DFT results

Task: estimate the hybrid DFT (HSE06) result for Hg₄NiRh (space group I4/mmm).
Answer: formation energy per atom -0.1 eV atom⁻¹

Q: What does vdW-DF give for ClF₅Pb₂ (space group I4mm) (remark: doubtful: it relaxed to a cell whose proportions differ from the given one's by over 8%)?
A: The formation energy per atom is -2.0 eV atom⁻¹.

Q: What does optB88-vdW give for Mg₂S₄Si (space group Fd-3m)?
A: The formation energy per atom is -1.3 eV atom⁻¹.

Task: estimate the DFT (LDA) result for Hf₂S₂Se₄Sn (space group P3m1) (remark: doubtful: it includes the strain energy of another functional's geometry).
Answer: formation energy per atom -1.1 eV atom⁻¹

Task: estimate the N12 result for YPt2Zn (space group P4/mmm).
Answer: formation energy per atom -0.8 eV atom⁻¹

Q: What does DFT (r2SCAN) give for ScPt2Ga (space group P63/mmc)?
A: The formation energy per atom is -1.1 eV atom⁻¹.

Q: What does DFT (LDA) give for BZr₂ (space group R3m) (remark: doubtful: it includes the strain energy of another functional's geometry)?
A: The formation energy per atom is -0.5 eV atom⁻¹.

Q: What does DFT-PBEsol give for Ag₅Hf (space group P4/mmm)?
A: The formation energy per atom is 0.0 eV atom⁻¹.

Task: estimate the hybrid DFT (HSE06) result for Nb10PbSi (space group C2/m).
Answer: formation energy per atom -0.1 eV atom⁻¹

Task: estimate the OFR2 result for AsAuKRb (space group Ama2).
Answer: formation energy per atom -0.5 eV atom⁻¹

Q: What does DFT-PBEsol give for CaPbSe₂ (space group P4/mmm)?
A: The formation energy per atom is -1.3 eV atom⁻¹.

Q: What does SevenNet-l3i5 (machine-learned potential) give for SrCaPtAl (space group R3m)?
A: The formation energy per atom is -0.7 eV atom⁻¹.

Task: estimate the hybrid DFT (HSE06) result for GaIn₂Sb₃ (space group P3m1).
Answer: formation energy per atom -0.2 eV atom⁻¹

Q: What does MACE-MPA-0+D3(BJ) (machine-learned potential) give for HS₂Sb (space group C2/m)?
A: The formation energy per atom is -0.3 eV atom⁻¹.

Task: estimate the hybrid DFT (HSE06) result for Se₄SnTaTe₂Zr (space group Cm).
Answer: formation energy per atom -0.8 eV atom⁻¹

Q: What does DFT (LDA) give for AgAuO₂Sn (space group C2/c) (remark: doubtful: it includes the strain energy of another functional's geometry)?
A: The formation energy per atom is -0.7 eV atom⁻¹.